Task: estimate the ωB97M-V/SMD//B3LYP-D4 with no outer waters result for [Ag(SO4)(OH)]2- (solvent: water) (linear, singlet, ligand bound by 1 sulfuryl O; ligand, in any protonation state: sulfate).
Answer: IAO charge on Ag 0.66 e, SO4 ligand charge (IAO) -1.85 e, IAO charge on the hydroxide ligand -0.81 e and highest IAO charge on any H atom 0.365 e